First-principles data

| Crystal | Symmetry | Method | Formation energy [eV per atom] |
|---|---|---|---|
| Br₆TeTl₂ | P4/mnc | GGA-PBEsol | -0.6 |
| Pt₃Ta | P2₁/m | LAK | -0.7 |